1. amorphous InGaZnO$_4$ quenched at 270 K/ps, O atom (bonded to 1 In, 1 Ga and 2 Zn at 1.89 to 2.17 Å), defect-free, melt-quenched sample 1: HSE06 on r2SCAN geometries (remark: such values missed their lab check; a learned potential made the glass) oxygen-17 quadrupolar coupling C_Q -2.36 MHz